Computed values

dissociative ionization of gas-phase SeHF by electron impact to give SeH⁺ + F + 2e⁻ by r2SCAN-D4//ωB97X-D3(BJ) (remark: not checked against measurements) -> thermochemical threshold energy at 0 K 13.07 eV
the gas-phase dissociative ionization e⁻ + GeMeI2 → GeI2⁺ + CH3 + 2 e⁻ by PBE0-D3(BJ)//ωB97X-D3(BJ) (remark: not checked against measurements) -> thermochemical threshold energy at 0 K 10.32 eV
gas-phase dissociative electron attachment e⁻ + IrMe(CO)4 → Ir(CO)4 + CH3⁻ by r2SCAN-D4//ωB97X-D3(BJ) (remark: not checked against measurements) -> thermochemical threshold energy at 0 K 2.21 eV
the gas-phase dissociative ionization e⁻ + TiF3(NH2) → TiF2(NH2)⁺ + F + 2 e⁻ by ωB97M-V//ωB97X-D3(BJ) (remark: not checked against measurements) -> thermochemical threshold energy at 0 K 13.85 eV
gas-phase dissociative electron attachment e⁻ + GeMe3(SMe) → GeMe2(SMe)⁻ + CH3 by B2GP-PLYP-D3(BJ)//ωB97X-D3(BJ) (remark: not checked against measurements) -> thermochemical threshold energy at 0 K 1.63 eV
gas-phase dissociative electron attachment e⁻ + NEt → H2CN⁻ + CH3, parent molecule: ethylnitrene by B2GP-PLYP-D3(BJ)//ωB97X-D3(BJ) (remark: not checked against measurements) -> thermochemical threshold energy at 0 K 0.43 eV
the gas-phase dissociative electron attachment e⁻ + TaClBr4 → TaBr4 + Cl⁻ by B2GP-PLYP-D3(BJ)//ωB97X-D3(BJ) (remark: not checked against measurements) -> thermochemical threshold energy at 0 K 0.15 eV
gas-phase dissociative electron attachment e⁻ + RhCp(PH3) → Rh(PH3)⁻ + Cp by B2GP-PLYP-D3(BJ)//ωB97X-D3(BJ) (remark: not checked against measurements; a ground state's spin is unsure) -> thermochemical threshold energy at 0 K 2.60 eV
the gas-phase dissociative electron attachment e⁻ + Ni(PF3)3 → Ni(PF3)2 + PF3⁻ by r2SCAN-D4//ωB97X-D3(BJ) (remark: not checked against measurements) -> thermochemical threshold energy at 0 K 1.93 eV
the gas-phase dissociative electron attachment e⁻ + Sc(vinyl)Cl2 → ScCl2⁻ + C2H3 by r2SCAN-D4//ωB97X-D3(BJ) (remark: not checked against measurements) -> thermochemical threshold energy at 0 K 2.02 eV
the gas-phase dissociative electron attachment e⁻ + SnClI → SnCl + I⁻ by r2SCAN-D4//ωB97X-D3(BJ) (remark: not checked against measurements) -> thermochemical threshold energy at 0 K -0.25 eV
the gas-phase dissociative electron attachment e⁻ + GeMe2Cl → GeMeCl⁻ + CH3 by ωB97M-V//ωB97X-D3(BJ) (remark: not checked against measurements) -> thermochemical threshold energy at 0 K 0.69 eV
gas-phase dissociative electron attachment e⁻ + ZnMe(OiPr) → ZnMe⁻ + OiPr by B2GP-PLYP-D3(BJ)//ωB97X-D3(BJ) (remark: not checked against measurements) -> thermochemical threshold energy at 0 K 3.10 eV
capture of a free electron by vapor-phase MoO2(NH2) with dissociation to MoO2⁻ + NH2 by CCSD(T)//ωB97X-D3(BJ) (remark: not checked against measurements; some of this molecule's thresholds have a large triples correction) -> thermochemical threshold energy at 0 K 2.19 eV
the gas-phase dissociative ionization e⁻ + SiH2F(NsBu2) → SiH2F⁺ + NsBu2 + 2 e⁻ by B2GP-PLYP-D3(BJ)//ωB97X-D3(BJ) (remark: not checked against measurements) -> thermochemical threshold energy at 0 K 12.17 eV
the gas-phase dissociative ionization e⁻ + AlMe(OSiH3) → Al(OSiH3)⁺ + CH3 + 2 e⁻ by CCSD(T)//ωB97X-D3(BJ) (remark: not checked against measurements) -> thermochemical threshold energy at 0 K 10.25 eV
dissociative electron attachment to gas-phase SnH2(CF3) yielding SnH(CF3)⁻ + H by B2GP-PLYP-D3(BJ)//ωB97X-D3(BJ) (remark: not checked against measurements) -> thermochemical threshold energy at 0 K 0.08 eV
gas-phase ion-pair formation e⁻ + AuMe2(PMe3) → AuMe(PMe3)⁺ + CH3⁻ + e⁻ by PBE0-D3(BJ)//ωB97X-D3(BJ) (remark: not checked against measurements) -> thermochemical threshold energy at 0 K 7.95 eV
the gas-phase dissociative electron attachment e⁻ + SiH2I → SiH2 + I⁻ by ωB97M-V//ωB97X-D3(BJ) (remark: not checked against measurements) -> thermochemical threshold energy at 0 K -0.83 eV
the gas-phase dissociative ionization e⁻ + TiCl3(OiPr) → TiCl3⁺ + OiPr + 2 e⁻ by B2GP-PLYP-D3(BJ)//ωB97X-D3(BJ) (remark: not checked against measurements) -> thermochemical threshold energy at 0 K 13.21 eV
WCl4(OH2) + O⁻ channel of DEA to gaseous WOCl4(OH2) by r2SCAN-D4//ωB97X-D3(BJ) (remark: not checked against measurements) -> thermochemical threshold energy at 0 K 4.82 eV
gas-phase electron-impact dissociative ionization e + PtO(OH)2 → PtO(OH)⁺ + OH + 2e by r2SCAN-D4//ωB97X-D3(BJ) (remark: not checked against measurements) -> thermochemical threshold energy at 0 K 12.04 eV
the gas-phase dissociative ionization e⁻ + NbF3 → NbF2⁺ + F + 2 e⁻ by CCSD(T)//ωB97X-D3(BJ) (remark: not checked against measurements; a ground state's spin is unsure) -> thermochemical threshold energy at 0 K 13.82 eV
ionizing collision of an electron with a free CoF4 molecule producing CoF3 + F⁺ + 2e by PBE0-D3(BJ)//ωB97X-D3(BJ) (remark: not checked against measurements) -> thermochemical threshold energy at 0 K 19.14 eV
reaction GaF(OH)(g) + e⁻ → Ga(OH)⁺(g) + F⁻(g) + e⁻ by ωB97M-V//ωB97X-D3(BJ) (remark: not checked against measurements) -> thermochemical threshold energy at 0 K 9.42 eV
gas-phase dissociative ionization e⁻ + VCl3(SMe) → VCl3 + SMe⁺ + 2 e⁻ by B2GP-PLYP-D3(BJ)//ωB97X-D3(BJ) (remark: not checked against measurements) -> thermochemical threshold energy at 0 K 11.84 eV
dissociative electron attachment to gas-phase CH2FCN yielding CHFCN⁻ + H, parent molecule: fluoroacetonitrile by B2GP-PLYP-D3(BJ)//ωB97X-D3(BJ) (remark: not checked against measurements) -> thermochemical threshold energy at 0 K 2.33 eV
gas-phase ion-pair formation e⁻ + Ga(OEt)2 → Ga(OEt)⁺ + OEt⁻ + e⁻ by B2GP-PLYP-D3(BJ)//ωB97X-D3(BJ) (remark: not checked against measurements) -> thermochemical threshold energy at 0 K 8.94 eV
dissociative electron attachment to gas-phase InH2(NH2) yielding InH(NH2)⁻ + H by PBE0-D3(BJ)//ωB97X-D3(BJ) (remark: not checked against measurements; a structure keeps a stray imaginary mode) -> thermochemical threshold energy at 0 K 1.49 eV
dissociative ionization of gas-phase CHF2CHF by electron impact to give CHF2CF⁺ + H + 2e⁻, parent molecule: 1,2,2-trifluoroethyl radical by ωB97M-V//ωB97X-D3(BJ) (remark: not checked against measurements) -> thermochemical threshold energy at 0 K 14.01 eV
gas-phase dissociative ionization e⁻ + ZnEt2(OH2) → ZnEt(OH2)⁺ + C2H5 + 2 e⁻ by r2SCAN-D4//ωB97X-D3(BJ) (remark: not checked against measurements) -> thermochemical threshold energy at 0 K 8.19 eV
the gas-phase dissociative electron attachment e⁻ + CClBr → CBr + Cl⁻ by ωB97M-V//ωB97X-D3(BJ) (remark: not checked against measurements) -> thermochemical threshold energy at 0 K -0.16 eV